Simulation summary

gas-phase dissociative attachment (e + RhF2(NH2) → NH2 + RhF2⁻) by ωB97M-V//ωB97X-D3(BJ) (remark: not checked against measurements; a ground state's spin is unsure) => thermochemical threshold at 0 K -0.72 eV
the gas-phase dissociative electron attachment e⁻ + MoClI → MoCl⁻ + I by r2SCAN-D4//ωB97X-D3(BJ) (remark: not checked against measurements; a ground state's spin is unsure) => thermochemical threshold at 0 K 1.50 eV
gas-phase ion-pair formation e⁻ + BMe2(AsH3) → BMe2⁻ + AsH3⁺ + e⁻ by PBE0-D3(BJ)//ωB97X-D3(BJ) (remark: not checked against measurements; the neutral has a lower form) => thermochemical threshold at 0 K 10.43 eV
the gas-phase dissociative ionization e⁻ + CF3CHFCHF2 → CHF2CFCF3⁺ + H + 2 e⁻, parent molecule: 1,1,1,2,3,3-hexafluoropropane by r2SCAN-D4//ωB97X-D3(BJ) => thermochemical threshold at 0 K 13.83 eV
gas-phase dissociative ionization e⁻ + InMe2(dmae) → InMe2⁺ + dmae + 2 e⁻, dmae: 2-dimethylaminoethoxo by PBE0-D3(BJ)//ωB97X-D3(BJ) (remark: not checked against measurements) => thermochemical threshold at 0 K 9.57 eV
the gas-phase dissociative electron attachment e⁻ + Ta(NtBu)(NMe2)3 → Ta(NMe2)3 + NtBu⁻ by r2SCAN-D4//ωB97X-D3(BJ) (remark: not checked against measurements) => thermochemical threshold at 0 K 5.80 eV
the gas-phase dissociative electron attachment e⁻ + SiH2ClI → SiH2Cl⁻ + I by B2GP-PLYP-D3(BJ)//ωB97X-D3(BJ) (remark: not checked against measurements) => thermochemical threshold at 0 K 1.40 eV
the gas-phase dissociative ionization e⁻ + Ni(CO)(PH3) → Ni(CO) + PH3⁺ + 2 e⁻ by B2GP-PLYP-D3(BJ)//ωB97X-D3(BJ) (remark: not checked against measurements) => thermochemical threshold at 0 K 11.38 eV
gas-phase DEA process e⁻ + Sr(OH) → Sr + OH⁻ by r2SCAN-D4//ωB97X-D3(BJ) (remark: not checked against measurements) => thermochemical threshold at 0 K 2.71 eV
gas-phase dissociative electron attachment e⁻ + Mg(vinyl)2 → Mg(vinyl) + C2H3⁻ by B2GP-PLYP-D3(BJ)//ωB97X-D3(BJ) (remark: not checked against measurements) => thermochemical threshold at 0 K 2.44 eV
the gas-phase dissociative electron attachment e⁻ + HfCl3(NHtBu) → HfCl3⁻ + NHtBu by r2SCAN-D4//ωB97X-D3(BJ) (remark: not checked against measurements) => thermochemical threshold at 0 K 3.26 eV
gas-phase ion-pair formation e⁻ + MgH(tBu) → MgH⁻ + tBu⁺ + e⁻ by r2SCAN-D4//ωB97X-D3(BJ) (remark: not checked against measurements) => thermochemical threshold at 0 K 7.74 eV
gas-phase dissociative electron attachment e⁻ + WCp2H2 → WCpH2⁻ + Cp by r2SCAN-D4//ωB97X-D3(BJ) (remark: not checked against measurements) => thermochemical threshold at 0 K 4.46 eV
the gas-phase dissociative ionization e⁻ + tfac → CH3C(O)CHCCF3⁺ (as loosely held pieces) + O + 2 e⁻, parent molecule: the neutral radical of the trifluoroacetylacetonato ligand by B2GP-PLYP-D3(BJ)//ωB97X-D3(BJ) (remark: not checked against measurements) => thermochemical threshold at 0 K 12.71 eV
RhClBr + Br⁻ channel of DEA to gaseous RhClBr2 by B2GP-PLYP-D3(BJ)//ωB97X-D3(BJ) (remark: not checked against measurements; a ground state's spin is unsure) => thermochemical threshold at 0 K -1.21 eV
the gas-phase ion-pair formation e⁻ + ZrCl3(OEt) → ZrCl2(OEt)⁺ + Cl⁻ + e⁻ by B2GP-PLYP-D3(BJ)//ωB97X-D3(BJ) (remark: not checked against measurements) => thermochemical threshold at 0 K 8.55 eV
dissociative ionization of gaseous GeHF3 into GeF3 + H⁺ + 2 e⁻ by electron impact by r2SCAN-D4//ωB97X-D3(BJ) (remark: not checked against measurements) => thermochemical threshold at 0 K 17.07 eV
the gas-phase dissociative ionization e⁻ + SnF3Cl → SnF3⁺ + Cl + 2 e⁻ by B2GP-PLYP-D3(BJ)//ωB97X-D3(BJ) (remark: not checked against measurements) => thermochemical threshold at 0 K 13.67 eV
reaction Mg(SiH3)Cl(g) + e⁻ → MgCl(g) + SiH3⁻(g) by r2SCAN-D4//ωB97X-D3(BJ) (remark: not checked against measurements) => thermochemical threshold at 0 K 1.05 eV
the gas-phase dissociative ionization e⁻ + TiCl3(NMe2) → TiCl3⁺ + NMe2 + 2 e⁻ by B2GP-PLYP-D3(BJ)//ωB97X-D3(BJ) (remark: not checked against measurements) => thermochemical threshold at 0 K 12.15 eV
gas-phase dissociative ionization e⁻ + Mo(EtCp)(CO)2(NO) → Mo(EtCp)(CO)2⁺ (rearranged) + NO + 2 e⁻ by PBE0-D3(BJ)//ωB97X-D3(BJ) (remark: not checked against measurements; a ground state's spin is unsure) => thermochemical threshold at 0 K 10.17 eV
SiH3CHSiH3 + H⁻ channel of DEA to gaseous CH2(SiH3)2, parent molecule: 1,3-disilapropane by ωB97M-V//ωB97X-D3(BJ) (remark: not checked against measurements) => thermochemical threshold at 0 K 3.44 eV
gas-phase dissociative electron attachment e⁻ + RhMe → Rh⁻ + CH3 by r2SCAN-D4//ωB97X-D3(BJ) (remark: not checked against measurements; a ground state's spin is unsure; an atom's spin-orbit lowering may be too small) => thermochemical threshold at 0 K 1.31 eV
the gas-phase dissociative electron attachment e⁻ + InMe(OAc) → In(OAc)⁻ + CH3 by B2GP-PLYP-D3(BJ)//ωB97X-D3(BJ) (remark: not checked against measurements) => thermochemical threshold at 0 K 0.43 eV